gaseous MoCl4(OEt), name: tetrachloro(ethoxo)molybdenum by ωB97M-V//ωB97X-D3(BJ) → Mo 4d character of the added electron's orbital in the geometry-optimised anion 66 %, Cl 3p character of the added electron's orbital in the geometry-optimised anion 22 %, O 2p character of the added electron's orbital in the geometry-optimised anion 6 %, fraction of the relaxed anion's excess-electron orbital outside the occupied free-atom shells 4 %, rms radius of the anion orbital holding the extra electron after geometry relaxation 1.6 Å
gaseous MoO2(NH2), name: amidodioxomolybdenum by ωB97M-V//ωB97X-D3(BJ) → Mo 4d character of the added electron's orbital in the geometry-optimised anion 62 %, Mo 5s character of the added electron's orbital in the geometry-optimised anion 26 %, O 2p character of the added electron's orbital in the geometry-optimised anion 9 %, rms radius of the anion orbital holding the extra electron after geometry relaxation 1.6 Å
gaseous MoCl5(SMe), name: pentachloro(methanethiolato)molybdenum by ωB97M-V//ωB97X-D3(BJ) → Mo 4d character of the added electron's orbital in the geometry-optimised anion 62 %, Cl 3p character of the added electron's orbital in the geometry-optimised anion 32 %, rms radius of the anion orbital holding the extra electron after geometry relaxation 1.8 Å
gaseous MoH5, name: molybdenum pentahydride by ωB97M-V//ωB97X-D3(BJ) → Mo 4d character of the added electron's orbital in the geometry-optimised anion 74 %, H 1s character of the added electron's orbital in the geometry-optimised anion 19 %, rms radius of the anion orbital holding the extra electron after geometry relaxation 1.5 Å
gaseous MoF3, name: molybdenum trifluoride by ωB97M-V//ωB97X-D3(BJ) (remark: a ground state's spin is unsure) → Mo 4d character of the added electron's orbital in the geometry-optimised anion 57 %, Mo 5s character of the added electron's orbital in the geometry-optimised anion 22 %, F 2p character of the added electron's orbital in the geometry-optimised anion 16 %, rms radius of the anion orbital holding the extra electron after geometry relaxation 1.6 Å
gaseous MoF3Cl3, name: trichlorotrifluoromolybdenum by ωB97M-V//ωB97X-D3(BJ) → Mo 4d character of the added electron's orbital in the geometry-optimised anion 58 %, Cl 3p character of the added electron's orbital in the geometry-optimised anion 30 %, F 2p character of the added electron's orbital in the geometry-optimised anion 8 %, fraction of the relaxed anion's excess-electron orbital outside the occupied free-atom shells 4 %, rms radius of the anion orbital holding the extra electron after geometry relaxation 1.7 Å
gaseous MoCpCl(CO)2, name: dicarbonylchloro(cyclopentadienyl)molybdenum by ωB97M-V//ωB97X-D3(BJ) → Mo 4d character of the added electron's orbital in the geometry-optimised anion 62 %, C 2p character of the added electron's orbital in the geometry-optimised anion 17 %, Cl 3p character of the added electron's orbital in the geometry-optimised anion 9 %, O 2p character of the added electron's orbital in the geometry-optimised anion 7 %, rms radius of the anion orbital holding the extra electron after geometry relaxation 1.8 Å
gaseous MoCl4I, name: tetrachloroiodomolybdenum by ωB97M-V//ωB97X-D3(BJ) → Mo 4d character of the added electron's orbital in the geometry-optimised anion 60 %, Cl 3p character of the added electron's orbital in the geometry-optimised anion 21 %, I 5p character of the added electron's orbital in the geometry-optimised anion 16 %, rms radius of the anion orbital holding the extra electron after geometry relaxation 1.9 Å
gaseous MoCl2(NH2), name: amidodichloromolybdenum by ωB97M-V//ωB97X-D3(BJ) → Mo 4d character of the added electron's orbital in the geometry-optimised anion 65 %, N 2p character of the added electron's orbital in the geometry-optimised anion 28 %, fraction of the relaxed anion's excess-electron orbital outside the occupied free-atom shells 5 %, rms radius of the anion orbital holding the extra electron after geometry relaxation 1.6 Å
gaseous MoO2H, name: hydridodioxomolybdenum by ωB97M-V//ωB97X-D3(BJ) → Mo 4d character of the added electron's orbital in the geometry-optimised anion 73 %, O 2p character of the added electron's orbital in the geometry-optimised anion 20 %, fraction of the relaxed anion's excess-electron orbital outside the occupied free-atom shells 7 %, rms radius of the anion orbital holding the extra electron after geometry relaxation 1.4 Å
gaseous Mo(NtBu)2Cl2, name: bis(tert-butylimido)dichloromolybdenum by ωB97M-V//ωB97X-D3(BJ) → Mo 4d character of the added electron's orbital in the geometry-optimised anion 63 %, Cl 3p character of the added electron's orbital in the geometry-optimised anion 16 %, N 2p character of the added electron's orbital in the geometry-optimised anion 10 %, fraction of the relaxed anion's excess-electron orbital outside the occupied free-atom shells 6 %, rms radius of the anion orbital holding the extra electron after geometry relaxation 1.7 Å
gaseous MoCp2, name: bis(cyclopentadienyl)molybdenum by ωB97M-V//ωB97X-D3(BJ) → Mo 4d character of the added electron's orbital in the geometry-optimised anion 73 %, C 2p character of the added electron's orbital in the geometry-optimised anion 26 %, rms radius of the anion orbital holding the extra electron after geometry relaxation 1.7 Å